Simulation summary

formula & space group & system & theory & result \\
\hline
ZnCaTl2F6 & Fm-3m & - & DFT-HSE06 & calculated smallest direct band-gap energy Eg,dir 5.52 eV; calculated E_gap with SO coupling 5.32 eV; mass per unit volume 6.50 g cm⁻³; energy relative to competing phases 10 meV atom⁻¹ \\
InY2Si2 & P4/mbm & - & DFT-r2SCAN & spectral width of the hyperbolic region 0.00 eV; C* 4; CIE 1976 lightness (L*) 77; a* value 3; color coordinate b* -2; minimum plasma frequency over polarization directions 3.53 eV \\
Mn2O3 & R-3 & - & DFT-r2SCAN & net magnetic moment μ 0.00 μB per atom \\
Cs3OBr & P6_3/mmc & - & r2SCAN+rVV10 & mass per unit volume 4.57 g cm⁻³; energy relative to competing phases -33 meV atom⁻¹; atomisation energy per atom 2.91 eV per atom \\
TiOF2 & C2/m & window: 120 400 & DFT-r2SCAN & Raman shift of the strongest line from 120 to 400 cm⁻¹ 149 1/cm; dS/dΩ of the strongest Raman line within 120–400 cm⁻¹ 334.0 10⁻⁹ per cm and steradian; total Raman efficiency S_tot in the 120–400 cm⁻¹ window without LO lines 1074.9 10⁻⁹ per cm and steradian; contribution of the strongest Raman mode between 120 and 400 cm⁻¹ to the total peak area above 50 cm⁻¹ (without longitudinal optical modes) 21 %; maximum phonon frequency ω_max at the Gamma point (no NAC) 772 1/cm \\
SrGa2I4 & Cmcm & - & r2SCAN+rVV10 & net magnetic moment μ 0.00 μB per atom \\
ZnSiSbAs & Cc & - & DFT-HSE06 & average volume per atom 24.5 Å^3/atom \\
CdZr3C & Pm-3m & - & r2SCAN, for the best-conducting or the mean polarisation & photon energy at which the imaginary part of the interband dielectric function reaches 1 (highest-conductivity polarization or polarization average) 0.77 eV; lowest plasmon resonance energy (max-conductivity or avg. polarization) 0.72 eV \\
Ag3O & P-31m & - & anisotropic Eliashberg theory in r2SCAN & anisotropic Migdal–Eliashberg critical temperature Tc calculated with r²SCAN 0.0 K \\
SnPd2Li & Fm-3m & - & DFT-r2SCAN & bulk resistivity at room temperature 9.3 uOhm cm \\
BaGe2B2O8 & P-3c1 & - & DFT-PBEsol & net magnetic moment μ 0.00 μB per atom \\
GaRbO2 & I-42d & - & DFT-r2SCAN & high-frequency relative permittivity 3.05; lowest zone-centre optical mode frequency 85 1/cm; max. Gamma-point phonon frequency (incl. LO/TO splitting) 797 1/cm \\